DFT results

[transition-state theory with Eckart tunneling on ωB97M-V//ωB97X-D3(BJ)] Ti(OH)3Br + H2O → Ti(OH)4 + HBr (gas-phase protonolysis) (remark: this method missed its lab check on rates): log10 of the per-collision reaction probability at 100 °C in the high-pressure limit = -7.2, log10 of the per-collision reaction probability at 200 °C in the high-pressure limit = -6.7, log10 of the per-collision reaction probability at 300 °C in the high-pressure limit = -6.3, log10 of the per-collision reaction probability at 400 °C in the high-pressure limit = -6.0
[ωB97M-V/SMD//B3LYP-D4] aqueous oxidation of the Si-Si bond of SiH2-SiH2 in the ring SiH2(SiH2)4 (a cluster model of amorphous silicon) by H2O2, with 3 extra water molecules treated explicitly, 1 mol L⁻¹ etchant, oxidation via a multistep mechanism (remark: this method missed its lab check; in ωB97M-V/SMD it lies below a neighboring minimum, so is no barrier from that side): G_rel of the 1st TS (Si–O formation with 2-fold H transfer, 25 °C, separated reactants as reference) = 98.2 kJ mol⁻¹